Calculated properties

orthorhombic yttrium scandium indium nitride YSc2In2N5 (Amm2)
functional: SCAN
calculated energy gap: 1.00 eV

trigonal ordered Mg0.25Zn0.75Se (P3m1)
functional: DFT-PBEsol
m_h* (harmonic average over directions): 0.275 m_e